DFT results

We ran HSE06 on r2SCAN geometries on an In atom (bonded to 5 O; 3.41 Å from the defect) at an O vacancy holding one H (charge -1; as H on metal; the missing O was bonded to 2 In and 1 Ga; nearest metals Ga at 1.9 Å, In at 2.3 Å, In at 2.5 Å, In at 3.6 Å and Ga at 3.7 Å) in amorphous InGaO_x (In/Ga = 1/1) (remark: such values missed their lab check, which had only other elements; a learned potential made the glass; it may ionize in a larger cell; metals trap two of the electrons, and in HSE06 such forms are almost never as stable as charge +1; the sign means little, as η is near 1) and found that its quadrupole coupling constant C_Q of ¹¹⁵In is -107 MHz. We ran r²SCAN on the Mn_Cu-H_i pair in CuAl2 (I4/mcm) (θ structure, 96-site cell, d = 1.60 Å, 3 host atoms neighbouring both, H with 3 Al neighbours) (remark: the functionals find different magnetic states) and found that its Mn site moment, m(Mn) is 2.30 Bohr magnetons and its H site moment, m(H) is 0.02 Bohr magnetons.